crystal, space group, system, method, remark, maximum instantaneous local moment of a d shell [μ_B]
Ta3NbCo12, P-6m2, "neutral Co-on-Ta antisite (site 2 of 2), 48-atom cell", PBEsol+DMFT, doubtful: the result may have an error that comes from the set-up or the analysis, 1.733